DFT results

When the (101) face of Ba₂Rh (space group P4₂/mnm, #136) (7.7 Å thin film) is calculated with r²SCAN+SOC, the work function φ is 2.0 eV.
When the (100) surface of Ir2PdSi2 (space group P4/mbm) (14.0 Å film) is calculated with HSEsol+SOC, the work function φ is 5.1 eV.